DFT results

AuGaSe₂ (Cc)
functional: r2SCAN+rVV10
hole mass (along c): 0.27 m_e
hole mass (along b): 0.35 m_e
hole mass (normal to the bc plane): 1.9 m_e